compound  symmetry  system  functional  remark  result
B6C  R-3m  -  AM05  -  electronic DOS in a window of about ±0.4 eV centered on the Fermi energy 0.158 states/eV per atom
CoPdNi2N  P4/mmm  -  vdW-DF-cx  not the ground state  electronic DOS in a window of about ±0.4 eV centered on the Fermi energy 1.402 states/eV per atom; largest atomic spin magnetic moment 1.339 μB
ZrAg4  I4/m  -  r2SCAN+SOC  -  electronic DOS in a window of about ±0.4 eV centered on the Fermi energy 0.449 states/eV per atom
Mg4Au4Cd3Ga  P-43m  -  r2SCAN+rVV10  doubtful  electronic DOS in a window of about ±0.4 eV centered on the Fermi energy 0.422 states/eV per atom
YTi3Al8  R3m  -  DFT-PBEsol  -  electronic DOS in a window of about ±0.4 eV centered on the Fermi energy 0.516 states/eV per atom; shear modulus (VRH average) 84.16 GPa; modulus of elasticity (Hill average) 199.5 GPa; elastic stiffness coefficient c11 217.1 GPa; elastic stiffness coefficient c12 51.45 GPa; elastic stiffness coefficient c13 53.00 GPa
Ta2NbV3Mn6  Cmmm  +3% biaxial strain in the (010) plane  DFT-HSE06  -  electronic DOS in a window of about ±0.4 eV centered on the Fermi energy 0.210 states/eV per atom; strain energy 31.45 meV atom⁻¹; average in-plane stress (σ_xx + σ_yy)/2 (tensile > 0) 12.49 GPa
TiTaCN  P31m  on the lattice of VTaCN  DFT (LDA)  -  electronic DOS in a window of about ±0.4 eV centered on the Fermi energy 0.433 states/eV per atom
Ga2InNAs2  Cm  -  DFT-HSE06  -  electronic DOS in a window of about ±0.4 eV centered on the Fermi energy 0.033 states/eV per atom
Pd3Ge  I4/mcm  -  vdW-DF-cx  -  electronic DOS in a window of about ±0.4 eV centered on the Fermi energy 0.340 states/eV per atom
MnGa2  P6/mmm  -  DFT-HSE06  -  electronic DOS in a window of about ±0.4 eV centered on the Fermi energy 0.333 states/eV per atom; highest Γ-point phonon frequency of the simulation cell 221.5 cm⁻¹; largest atomic spin magnetic moment 4.513 μB
Fe3Ni3Zn2C2  Fmmm  -  DFT-PBEsol  -  electronic DOS in a window of about ±0.4 eV centered on the Fermi energy 0.742 states/eV per atom; spin polarization ratio near the Fermi energy -29.61 %; shear modulus (VRH average) 101.7 GPa; modulus of elasticity (Hill average) 264.9 GPa; highest Γ-point phonon frequency of the simulation cell 828.8 cm⁻¹; largest atomic spin magnetic moment 1.427 μB
ZrTa3Si4Te4  I4mm  +2.4% biaxial strain in the (001) plane  r2SCAN+D3(BJ)-ATM+SOC  -  electronic DOS in a window of about ±0.4 eV centered on the Fermi energy 0.356 states/eV per atom; strain energy 16.27 meV atom⁻¹; average in-plane stress (σ_xx + σ_yy)/2 (tensile > 0) 4.793 GPa
Mn2CoRu3Sn2  Fmmm  -  DFT-r2SCAN  -  electronic DOS in a window of about ±0.4 eV centered on the Fermi energy 0.694 states/eV per atom; spin polarization ratio near the Fermi energy 7.34 %; highest Γ-point phonon frequency of the simulation cell 278.9 cm⁻¹; largest atomic spin magnetic moment 3.772 μB; energy of mixing ΔE_mix (reference states: MnCo2Sn and MnRu2Sn, both in space group P4/mmm) 25.73 meV atom⁻¹
Ti2SSeTe2  P3m1  -  HSE06+D3(BJ)  -  electronic DOS in a window of about ±0.4 eV centered on the Fermi energy 0.311 states/eV per atom
Sr2CaRuO6  I4/m  -  PBEsol+SOC  -  electronic DOS in a window of about ±0.4 eV centered on the Fermi energy 0.380 states/eV per atom; largest atomic spin magnetic moment 1.217 μB; maximum absolute local orbital moment 0.047 μB
MoWRh4Cu2  Cmmm  -  DFT-HSE06  -  electronic DOS in a window of about ±0.4 eV centered on the Fermi energy 0.370 states/eV per atom; shear modulus (VRH average) 115.6 GPa; modulus of elasticity (Hill average) 304.4 GPa; highest Γ-point phonon frequency of the simulation cell 259.2 cm⁻¹; energy of mixing ΔE_mix (reference states: WRh2Cu and MoRh2Cu, both in space group I4/mmm) -0.011 meV atom⁻¹; Poisson's ratio from the Hill-averaged bulk and shear moduli 0.317
ZrFe4Co  R3m  -  DFT-PBEsol  -  electronic DOS in a window of about ±0.4 eV centered on the Fermi energy 1.054 states/eV per atom; spin polarization ratio near the Fermi energy -42.70 %; shear modulus (VRH average) 79.06 GPa; modulus of elasticity (Hill average) 206.3 GPa; highest Γ-point phonon frequency of the simulation cell 399.1 cm⁻¹; largest atomic spin magnetic moment 2.837 μB
WNbRuNi  P-1  -  DFT (LDA)  doubtful: the average over energy may be far from the value at the Fermi level itself, and can even change the other way  electronic DOS in a window of about ±0.4 eV centered on the Fermi energy 0.770 states/eV per atom
lead(IV) oxide (PbO2)  I4_1/amd  -  MS1  -  electronic DOS in a window of about ±0.4 eV centered on the Fermi energy 0.642 states/eV per atom
Hf3ZrGe4Sb4  I4mm  at 1 GPa  r2SCAN+SOC  -  electronic DOS in a window of about ±0.4 eV centered on the Fermi energy 0.326 states/eV per atom
V3Zn6Al2Ga  C2/m  at 8 GPa  WC  -  electronic DOS in a window of about ±0.4 eV centered on the Fermi energy 0.378 states/eV per atom
La2MgScNi4Ga4  C2/m  -  DFT-HSE06  -  electronic DOS in a window of about ±0.4 eV centered on the Fermi energy 0.600 states/eV per atom
Pd2CuSn2  C2/m  -  rev-vdW-DF2  -  electronic DOS in a window of about ±0.4 eV centered on the Fermi energy 0.291 states/eV per atom
Mn4Al3GaGe4  I4mm  -  PBEsol+SOC  -  electronic DOS in a window of about ±0.4 eV centered on the Fermi energy 0.522 states/eV per atom; largest atomic spin magnetic moment 2.136 μB; maximum absolute local orbital moment 0.024 μB